DFT results

Formula	Space group	System	Theory	Remark	Result
MoNF5(ad) → MoNF4(ad) + F(ad) on β-Mo2N(001) (Mo/N-terminated)	-	-	harmonic transition-state theory on optB88-vdW//rev-vdW-DF2	the same calculation in rev-vdW-DF2 missed its lab check on barriers	decadic logarithm of the forward rate coefficient in s⁻¹ at 200 °C 7.4; decadic logarithm of the forward rate coefficient in s⁻¹ at 300 °C 8.4; decadic logarithm of the forward rate coefficient in s⁻¹ at 400 °C 9.1; log10 of the reverse reaction rate per site in s⁻¹ at unit coverages and 300 °C -3.9
amorphous SiO2 with 4.1 OH per nm²	-	reaction CF3COOH → O2CCF3* + H* (opening one of the surface's Si-O bonds), 1.45 nm² cell, gas at 10 Pa	transition-state theory on HSE06-D3(BJ)//r²SCAN+rVV10	r2SCAN+rVV10 missed its lab check on sticking probabilities; a lower path may exist; one patch of a glass that a learned potential made; the slab has a lower form; with estimated vibrations	log k (base 10, k in s⁻¹) for the surface reaction from the adsorbed state at 250 °C -2.8
a-InGaZnO4 (cooling rate 270 K/ps)	-	Ga atom (bonded to 5 O; 3.84 Å from the defect) at an O vacancy holding two H (charge 0; as two H on metals; the missing O was bonded to 2 Ga and 1 Zn; nearest metals Zn at 1.8 Å, Ga at 2.0 Å, Ga at 2.2 Å, In at 3.6 Å and Zn at 3.7 Å)	HSE06 on r²SCAN geometries	such values missed their lab check; a learned potential made the glass; includes a lasting rearrangement of the glass	C_Q (e²qQ/h) of ⁷¹Ga -27.3 MHz
one Hf atom filling a single Si vacancy 4.9 Å beneath the Ni/Si-terminated (111) facet of NiSi	-	cell edges b₀ < a₀ < c₀	r²SCAN+rVV10 on rescaled rev-vdW-DF2 geometries	the same calculation in rev-vdW-DF2 missed its lab check on pure metals	substitutional energy of Hf at the Si site (μ_Hf and μ_Si from the pure solids) 0.53 eV
non-crystalline In-Ga oxide of metal composition In:Ga = 1:1	-	O atom (neighbours Ga at 1.86 Å (which has 4 O), Ga at 1.90 Å (4 O), Ga at 1.92 Å (4 O); 2.61 Å from the defect) at an O vacancy (charge 0; the missing O was bonded to 2 In and 1 Ga; nearest metals In at 1.6 Å, In at 1.8 Å, Ga at 2.2 Å, Ga at 3.6 Å and Ga at 3.7 Å), broadening = 1 eV, energy calibrated to expt. ZnO peak	r²SCAN with a full core hole	not checked against measurements; a learned potential made the glass	O K-edge σ_abs at peak 1 of 2 1.50 Mb; σ_peak (O K-edge, 2nd of 2 peaks) 0.39 Mb
polar orthorhombic (Pca21) ZrO2 with Ba on 3.12% of the cation sites and compensating vacancies on 1.56% of the O sites	-	clamped to the polar phase's (001) plane at 0% biaxial strain, in its own lowest orientation, one quasi-random Zr31BaO63 cell	r2SCAN	not checked against measurements	shortest lattice parameter of the pseudocubic cell 5.074 angstrom; intermediate-length cell edge in the pseudocubic setting 5.125 angstrom; longest pseudocubic lattice parameter 5.308 angstrom
the gas-phase dissociation C2F3I → CFI + CF2	-	parent molecule: trifluoroiodoethylene	B2GP-PLYP-D3(BJ)//ωB97X-D3(BJ)	not checked against measurements	bond cleavage energy at 0 K 3.84 eV
Si–Si cleavage in SiH3-SiH3 (Si cluster model, etching species: NH3, solvent: water)	-	3 additional explicit water molecules, 1 M etchant, direct pathway without adduct formation	ωB97M-V/SMD//B3LYP-D4	this method missed its lab check	reactant-complex free energy at 25 °C, referenced to the free reactants 29.1 kJ/mol; relative free energy of the post-cleavage intermediate carrying a new group on its center (25 °C, sum of isolated reactants set to zero) 128.9 kJ/mol; free energy of the second transition state (2 hydrogen transfers) with respect to the isolated reactants at 25 °C 143.9 kJ/mol; Gibbs free energy of the product complex relative to the separated reactants at 25 °C -41.5 kJ/mol
gas-phase reaction Sn(nPr)4 → Sn(nPr)3 + nPr	-	-	a collision-limit estimate on ωB97M(2)//PBE0-D3(BJ)	not checked against measurements	upper-limit estimate of log10(k∞ / s⁻¹) at T = 200 °C -9.6; upper-limit estimate of log10(k∞ / s⁻¹) at T = 300 °C -4.1; upper-limit estimate of log10(k∞ / s⁻¹) at T = 400 °C -0.2
Si	-	P_Si, each chemical potential set to the energy per atom of the pure element	rev-vdW-DF2 with HSE06 band edges	not checked against measurements	defect formation energy at mid-gap -0.04 eV; defect charge state q (EF at midgap) 1 e
HNMe2 adsorbed on bare CoSi2(111), ending in a Si-Co-Si trilayer	-	coverage 0.91 per nm², intact	r²SCAN+rVV10	-	Q_Bader(adsorbate), net -0.02 e; change in surface work function due to the adsorbate -1.29 eV
clean (111) surface of platinum	-	bis(cyclopentadienyl)dimethylhafnium adsorbed, supercell area 1.07 nm², p_gas = 10 Pa	transition-state theory on r²SCAN+rVV10	a lower, reacted state exists; its electronic state is in doubt	common logarithm of the fraction of sites occupied by the intact molecule at equilibrium at 250 °C, disregarding reactions 0.0
CH3F* ⟶ CH3* + F* at the Si-terminated (011) facet of IrSi (lattice constants b < a < c)	-	-	optB88-vdW//rev-vdW-DF2	not checked against measurements	ΔrE for separately adsorbed species -2.65 eV
trisilylamine adsorbed on fluorinated monoclinic HfO2(001), with 7.6 bridging F per nm²	-	molecular adsorption, coverage 0.95 nm⁻²	rev-vdW-DF2//r²SCAN+rVV10	not checked against measurements; one of several forms of this termination; the surface is metastable, as it has a lower form; at best metastable, as a reacted form is lower in r2SCAN+rVV10	adsorption energy, negative when adsorption is favourable -0.81 eV
reaction Ge(OAc)2⁺(g) → Ge(OAc)⁺(g) + OAc(g)	-	-	ωB97M-V//ωB97X-D3(BJ)	not checked against measurements	E_diss at 0 K 2.25 eV
SiH2(NEt2)2 adsorbed on bare Mo(110)	-	coverage 0.65 per nm², reacted: split into SiC8H21N2 (on Mo) and H (on Mo), 1 C-H bond opened	r²SCAN+rVV10	this method missed its lab check; other products may be lower	adsorption energy with surface reaction, referenced to the gas-phase molecule (exothermic negative) -4.10 eV
aqueous cleavage of the Si-N bond of SiF3-N(SiH3)2 (a cluster model of silicon nitride) by water (helped by NH4⁺)	-	extra explicit waters: 3, etchant: 1 M, mechanism: associative	ωB97M-V/SMD//B3LYP-D4	this method missed its lab check	ΔG‡ of TS4 (Si–N bond scission) measured from the separated reactants at 25 °C 18.9 kJ/mol; Gibbs free energy of the product complex relative to the separated reactants at 25 °C -13.7 kJ/mol
half-Heusler MgAuSn	F-43m	(111) single crystal, in-plane transport perpendicular to [10-1], fully diffuse surface scattering (p = 0)	r²SCAN + a Boltzmann size-effect model	not checked against measurements; its bulk resistivity comes from a calculation that missed its lab check	resistivity of a 5 nm wide square wire at 295 K 30.7 micro-ohm cm; resistivity of a 10 nm wide square wire at 295 K 18.9 micro-ohm cm; resistivity of a 20 nm wide square wire at 295 K 12.9 micro-ohm cm
GaN	-	Nb_Ga, charge +2, atom: N with 1 Nb at 1.95 Å and 3 Ga at 2.03 Å, 1.9 Å from the defect	r2SCAN	-	net Bader charge on N in the ground state -1.57 e; N Bader charge variation ΔQ with respect to the perfect lattice 0.04 e
amorphous Ga2O3	-	O atom (bonded to 3 Ga at 1.87 to 1.98 Å), defect-free, quenched sample 4	HSE06 on r²SCAN geometries	such values missed their lab check; a learned potential made the glass	nuclear quadrupole coupling constant C_Q of ¹⁷O 5.10 MHz
step in which adsorbed NH3 and adsorbed O react to give adsorbed NH2 and adsorbed OH on Ir(211)	-	-	harmonic transition-state theory on rev-vdW-DF2	this method missed its lab check on barriers; the barrier may be too low, as DFT didn't follow the whole path	log10 k_fwd (s⁻¹ per site, unit coverages) at 200 °C 5.0; log10 k_fwd (s⁻¹ per site, unit coverages) at 300 °C 6.3; log10 k_fwd (s⁻¹ per site, unit coverages) at 400 °C 7.2; log10 of the reverse reaction rate per site in s⁻¹ at unit coverages and 300 °C 4.0
h-BN-like ZnO with 33.3% Sr substitution on the cation sublattice, layers constrained to be planar	-	cell and ions relaxed to zero stress, single Zn32Sr16O48 SQS cell	r²SCAN+rVV10	-	effective number of nearest neighbors of Zn 3.7; average bond length of Zn 1.998 angstrom; effective number of nearest neighbors of Sr 4.8; average bond length of Sr 2.404 angstrom; effective number of nearest neighbors of O 3.1; average bond length of O 2.045 angstrom
MoCl5 adsorbed on the Si-terminated Mo3Si(110) surface	-	-	RPBE//rev-vdW-DF2	the same calculation in rev-vdW-DF2 missed its lab check on binding energies	harmonic free energy of adsorption at 10 Pa and 200 °C -0.54 eV; harmonic free energy of adsorption at 10 Pa and 300 °C -0.25 eV; harmonic free energy of adsorption at 10 Pa and 400 °C 0.04 eV
ordered Hf0.5Zr0.5O2	Pc	Vac_Zr–H_i pair, polar orthorhombic phase, Hf and Zr in alternate (001) planes, charge -1, C1 symmetry, local vibrational mode: the 2nd highest of 3, a bend or wag of H across its bond to O	HSE06 at r²SCAN's lattice	-	harmonic vibrational frequency 1031 1/cm